Computed values

r2SCAN+rVV10 gives the reaction In(C2H5)2* + F* + C2H6(g) → In(C2H5)3* + HF(g) at a top In atom (originally bonded to 6 F) on (01-12) surface of InF3 (1.17 nm² surface cell) (remark: not checked against measurements; a ligand is more a radical than an anion; a state may be metastable; electrons also move or pair; its electronic state is in doubt) a reaction energy of ligand uptake of 3.50 eV.